{"compound": "Hf2Zr2Al2C5", "space_group": "Cm", "system": "Si substituting for Al (4-fold site), 1 in 6", "method": "SevenNet-l3i5 (machine-learned potential)", "substitutional energy [eV]": 0.41}
{"compound": "tetratantalum hafnium pentacarbide", "space_group": "I4/m, #87", "system": "S at the C position (S_C) (next to 2 Hf and 4 Ta), 1 out of 15", "method": "PET-MAD-S 1.6 (machine-learned potential)", "substitutional energy [eV]": 0.62}
{"compound": "Ge4N3Sc10", "space_group": "I4/mmm, #139", "system": "S at the N position (S_N) (site 1 of 2), 1 out of 6", "method": "DFT (r2SCAN)", "substitutional energy [eV]": 2.76}
{"compound": "Sc3Zr", "space_group": "C2/m, #12", "system": "Nb at the Sc position (Nb_Sc) (site 1 of 3), 1 out of 24", "method": "hybrid DFT (HSE06)", "substitutional energy [eV]": 0.14}
{"compound": "In3Ga3N4As2", "space_group": "P3m1", "system": "Co substituting for Ga (site 2 of 3), 1 in 9", "method": "DFT (PBEsol)", "substitutional energy [eV]": 1.82}
{"compound": "IrSr2Zn", "space_group": "R3m, #160", "system": "Zr at the Sr position (Zr_Sr) (site 1 of 2), 1 out of 14", "method": "DFT (PBEsol)", "substitutional energy [eV]": 0.48}
{"compound": "AgAl5", "space_group": "P3m1", "system": "Au substituting for Ag (site 2 of 2), 1 in 8", "method": "DFT (PBEsol)", "substitutional energy [eV]": -0.46}
{"compound": "monoclinic zirconium dioxide", "system": "Rh at the Zr position (Rh_Zr), 1 out of 8", "method": "DFT (PBEsol)", "substitutional energy [eV]": 9.63}
{"compound": "P3Pd4Sr2Zn", "space_group": "P-4m2, #115", "system": "Cu at the Pd position (Cu_Pd) (site 1 of 3), 1 out of 16", "method": "r²SCAN+rVV10", "substitutional energy [eV]": 0.54}
{"compound": "Ba3Rh4Sn4", "space_group": "I-42m, #121", "system": "Ga at the Sn position (Ga_Sn), 1 out of 12", "method": "PET-OMat-S (machine-learned potential)", "substitutional energy [eV]": 0.16}
{"compound": "AlGeTa4", "space_group": "I422, #97", "system": "Bi at the Ge position (Bi_Ge), 1 out of 4", "method": "DFT (r2SCAN)", "substitutional energy [eV]": 3.63}
{"compound": "AlB2-type hafnium diboride", "space_group": "P6/mmm, #191", "system": "Ta at the Hf position (Ta_Hf), 1 out of 8", "method": "SevenNet-l3i5 (machine-learned potential)", "substitutional energy [eV]": 0.80}
{"compound": "GeNb2Ni2Si", "space_group": "P4mm, #99", "system": "Mo at the Nb position (Mo_Nb) (next to 4 Ge, 4 Nb, 4 Ni and 1 Si), 1 out of 8", "method": "vdW-DF-cx", "remark": "doubtful: it includes the strain energy of another functional's geometry", "substitutional energy [eV]": 0.76}
{"compound": "In3AlSb4", "space_group": "I-42m", "system": "Ga substituting for In (site 2 of 2), 1 in 12", "method": "r²SCAN+D3(BJ)-ATM", "substitutional energy [eV]": 0.07}
{"compound": "9R-BaRuO3", "space_group": "R-3m", "system": "S substituting for O (site 2 of 2), 1 in 18", "method": "DFT (PBEsol)", "substitutional energy [eV]": 2.27}
{"compound": "zinc diarsenide", "space_group": "P2_1/c, #14", "system": "Pb at the Zn position (Pb_Zn) (site 2 of 2), 1 out of 8", "method": "hybrid DFT (HSE06)", "remark": "doubtful: it includes the strain energy of another functional's geometry", "substitutional energy [eV]": 1.75}